We ran r2SCAN on r2SCAN+rVV10 geometries on a surface Ga atom (bonded to 3 O, and to O of the adsorbate; 1.1 Å below the adsorbate-free surface's top heavy atom) beside the adsorbed product of the step O-GaMe2* + H2O → O-GaMe(OH)* + CH4 (earlier: GaMe3 binds at O-H and loses Me as CH4) on amorphous InGaZnO₄ bearing 6.9 OH groups per square nanometer (adsorbed at an areal density of 0.86/nm²) (remark: one small patch, and a learned potential made the glass; the surface is metastable, as it has a lower form; the product may have lower forms) and found that its net Bader charge of the gallium atom in the ground state is 1.91 e and its q_Bader(Ga) with the core hole (hole charge included) is 2.31 e.

When the N_O–C_O pair in monoclinic Ga₂O₃ (charge +1, on the O site with 3 Ga at 1.84 to 1.94 Å, atom: Ga with 3 O at 1.82 to 1.88 Å and 1 C at 1.96 Å, 2.0 Å from the defect) is calculated with r2SCAN, the net Bader charge on Ga in the ground state is 1.69 e and the defect-induced change in the Bader charge on gallium is -0.22 e.

We ran r2SCAN on Nᵢ in GaAs (charge +1, atom: Ga with 1 N at 1.87 Å and 2 As at 2.35 to 2.36 Å, 1.9 Å from the defect) and found that its net Bader charge on Ga in the ground state is 0.86 e and its defect-induced change in the Bader charge on gallium is 0.19 e.

We ran r2SCAN on P on N's site next to a vacancy of N in wurtzite GaN (P63mc) (charge +1, atom: Ga with 2 N at 1.95 to 1.96 Å and 1 P at 2.22 Å, 1.7 Å from the defect) and found that its net Bader charge on Ga in the ground state is 0.92 e and its defect-induced change in the Bader charge on gallium is -0.69 e.

We ran r2SCAN on the S_O–Ga_Si pair in alpha-quartz SiO₂ (P3₂21, no. 154) (charge -1, atom: Ga with 3 O at 1.80 to 1.82 Å and 1 S at 2.20 Å, part of the defect) and found that its net Bader charge on Ga in the ground state is 1.84 e.